rock salt yttrium monosulphide [Fm-3m], +2% strain applied along the [110] axis by PBEsol → density 4.912 g/cm³, mean distance to the nearest neighbour 2.728 Å, shortest distance from S to its first shell of neighbours 2.728 Å, longest distance from S to its first shell of neighbours 2.738 Å, mean transverse strain -0.739 %; vs experiment: unstrained YS (Fm-3m): density 4.83 g/cm³
LaYNb$_2$O$_8$ [C2] by PBEsol → density 5.854 g/cm³, mean distance to the nearest neighbour 1.963 Å, lattice constant a 7.112 Å, lattice constant b 11.15 Å, lattice constant c 5.107 Å, β of the conventional cell 130.6 °
rock-salt SrTe [Fm-3m] by PBEsol → density 4.938 g/cm³, mean distance to the nearest neighbour 3.308 Å, lattice constant a 6.615 Å, mean distance from the Te site to its 6 nearest neighbours 3.308 Å; vs experiment: density 4.83 g/cm³ (rock-salt), a = 6.65 Å (rock salt)
Ga2Se3 [C2/m] by r2SCAN → density 5.440 g/cm³, mean distance to the nearest neighbour 2.442 Å, lattice constant a 16.59 Å, lattice constant b 3.833 Å, lattice constant c 7.403 Å, β of the conventional cell 102.6 °